Formula, Symmetry, Functional, Remark, Magnetic moment [μ_B/atom]
B₂Nb₂Ru, "P4/mnc, no. 128", r2SCAN meta-GGA, -, 0.0
PdPt₃, "I4/mmm, no. 139", r2SCAN meta-GGA, -, 0.4
Ta2MoTc, Fm-3m, r2SCAN meta-GGA, -, 0.0
CoO₆Y₃, "Cmc2₁, no. 36", HSE06 hybrid DFT, the magnetic order is undecided, 0.4
GdFeAl4, Pmma, r2SCAN meta-GGA, -, 0.0
Ag₂CaGe₂, "I4/mmm, no. 139", r2SCAN meta-GGA, -, 0.0
GaI₃La₃, "I4₁32, no. 214", r2SCAN+rVV10, -, 0.0
Li₂SbSe₃, "P1̄, no. 2", r2SCAN meta-GGA, -, 0.0
Al₂IrO₆, "Pnnm, no. 58", r2SCAN meta-GGA, -, 0.0
Ca3Mo2O7, Cmc21, r2SCAN meta-GGA, -, 0.0
ferrous titanate, "P1̄, no. 2", r2SCAN+U, -, 0.0
Rb₂S₃Si, "C2/m, no. 12", r2SCAN+rVV10, -, 0.0
O₃SrZn₂, "Immm, no. 71", r2SCAN+rVV10, -, 0.0
CrHfSi, "Pnma, no. 62", r2SCAN meta-GGA, -, 0.0
Fe₂Ge, "P3̄m1, no. 164", r2SCAN meta-GGA, -, 1.5
half-Heusler BiLaPd, -, r2SCANh, -, 0.0
AlCr₄, "I4/m, no. 87", r2SCAN meta-GGA, -, 0.0
NiTc, "P4/mmm, no. 123", r2SCAN meta-GGA, -, 0.3
HgSTe₂Zn₂, "Cmc2₁, no. 36", r2SCAN+rVV10, -, 0.0
AsHgP, "R3m, no. 160", r2SCAN+rVV10, -, 0.0
RhZn₅, "Immm, no. 71", r2SCAN meta-GGA, -, 0.0
Fe₂Pt₃, "Fdd2, no. 43", r2SCAN meta-GGA, -, 1.5
BaP₂Si, "I4̄2d, no. 122", HSE06 hybrid DFT, -, 0.0
Ga₂GeSe, "I4̄2d, no. 122", optB86b-vdW, -, 0.0